{"formula": "Mg2Au5Ga", "sg": "Pbam", "xc": "DFT-r2SCAN", "occupation n_5d per Au atom": 9.7, "normalized first moment of the occupied Au 5d projected density of states about EF [eV]": -5.05, "occupation n_4s per Ga atom": 1.4, "normalized first moment of the occupied Ga 4s projected density of states about EF [eV]": -7.04, "occupation n_4p per Ga atom": 2.8, "normalized first moment of the occupied Ga 4p projected density of states about EF [eV]": -4.32}
{"formula": "orthorhombic Ir6MnCr5", "sg": "Immm", "xc": "DFT-r2SCAN", "occupation n_3d per Cr atom": 5.0, "normalized first moment of the occupied Cr 3d projected density of states about EF [eV]": -2.04, "occupation n_3d per Mn atom": 5.6, "normalized first moment of the occupied Mn 3d projected density of states about EF [eV]": -2.79, "occupation n_5d per Ir atom": 7.9, "normalized first moment of the occupied Ir 5d projected density of states about EF [eV]": -3.23}
{"formula": "trigonal In4Sr2Ba3", "sg": "P-3m1", "xc": "DFT-r2SCAN", "occupation n_5p per Ba atom": 5.9, "normalized first moment of the occupied Ba 5p projected density of states about EF [eV]": -14.02, "occupation n_5s per In atom": 1.6, "normalized first moment of the occupied In 5s projected density of states about EF [eV]": -4.97, "occupation n_5p per In atom": 2.8, "normalized first moment of the occupied In 5p projected density of states about EF [eV]": -0.99}
{"formula": "orthorhombic SnAg2BaTe4", "sg": "I222", "xc": "r²SCAN+rVV10", "occupation n_5p per Sn atom": 2.3, "occupation n_5s per Te atom": 1.8, "normalized first moment of the occupied Te 5s projected density of states about EF [eV]": -11.58, "occupation n_5p per Te atom": 4.7, "normalized first moment of the occupied Te 5p projected density of states about EF [eV]": -2.96}
{"formula": "CaLa2GaN", "sg": "P4/mmm", "xc": "r²SCAN+rVV10", "occupation n_4p per Ga atom": 2.6, "normalized first moment of the occupied Ga 4p projected density of states about EF [eV]": -0.83, "occupation n_2p per N atom": 4.2, "normalized first moment of the occupied N 2p projected density of states about EF [eV]": -2.85}
{"formula": "trigonal Pd2MgCaGe2", "sg": "P-3m1", "xc": "DFT-r2SCAN", "occupation n_4d per Pd atom": 9.4, "normalized first moment of the occupied Pd 4d projected density of states about EF [eV]": -3.61, "occupation n_4s per Ge atom": 1.6, "normalized first moment of the occupied Ge 4s projected density of states about EF [eV]": -8.78, "occupation n_4p per Ge atom": 3.4, "normalized first moment of the occupied Ge 4p projected density of states about EF [eV]": -2.96}
{"formula": "tetragonal In2ZnAu7Sb2", "sg": "I4/mmm", "xc": "DFT-r2SCAN", "occupation n_5d per Au atom": 9.7, "normalized first moment of the occupied Au 5d projected density of states about EF [eV]": -4.96, "occupation n_3d per Zn atom": 10, "normalized first moment of the occupied Zn 3d projected density of states about EF [eV]": -7.84, "occupation n_5s per In atom": 1.5, "normalized first moment of the occupied In 5s projected density of states about EF [eV]": -5.26}
{"formula": "RbErZnTe3", "sg": "Cmcm", "xc": "r²SCAN+rVV10", "occupation n_4p per Rb atom": 6.0, "band center ε_4p − E_VBM of occupied Rb states [eV]": -11.26, "occupation n_5d per Er atom": 1.9, "occupation n_3d per Zn atom": 10, "band center ε_3d − E_VBM of occupied Zn states [eV]": -7.02, "occupation n_5s per Te atom": 1.8}
{"formula": "Y2MgSnN", "sg": "P4/mmm", "xc": "DFT-r2SCAN", "occupation n_2p per N atom": 4.4, "normalized first moment of the occupied N 2p projected density of states about EF [eV]": -4.28}
{"formula": "orthorhombic Ti2O3", "sg": "Immm", "xc": "r²SCAN+U", "occupation n_3d per Ti atom": 2.1, "band center ε_3d − E_VBM of occupied Ti states [eV]": -3.87, "occupation n_2p per O atom": 5.0, "band center ε_2p − E_VBM of occupied O states [eV]": -5.43}
{"formula": "orthorhombic AuPt2ZnO6", "sg": "Cmmm", "xc": "DFT-r2SCAN", "occupation n_2p per O atom": 4.9, "normalized first moment of the occupied O 2p projected density of states about EF [eV]": -5.70}
{"formula": "BiWO2", "sg": "R-3m", "xc": "r²SCAN+U", "occupation n_2p per O atom": 5.0, "normalized first moment of the occupied O 2p projected density of states about EF [eV]": -5.30}